## monoclinic C2 N2 Ni1 S1 Se1 (space group Cm), ++− spin pattern
r2SCAN+rVV10 results
net magnetic moment μ: 0.10 Bohr magnetons per atom

## orthorhombic vanadium monotelluride (space group Cmcm), +2.4% strain along the [100] axis, no transverse cell relaxation
WC results
net magnetic moment μ: 0.00 Bohr magnetons per atom

## orthorhombic Cu1 Ge2 Mn1 Sr1 (space group F222), I4̄m2 ordered phase
GGA-PBEsol results
net magnetic moment μ: 0.65 Bohr magnetons per atom

## trigonal F9 Fe1 Ti2 (space group P3̄m1)
DFT-LDA results
net magnetic moment μ: 0.25 Bohr magnetons per atom